Simulation summary

* trigonal SrGeSeO6 (P312, No. 149): r2SCAN formation energy per atom -1.73 eV atom⁻¹
* MnP-type nickel monosilicide (Pnma, No. 62): HSE03 (remark: doubtful) average DOS within approximately ±0.2 eV of the Fermi level 0.219 states/eV per atom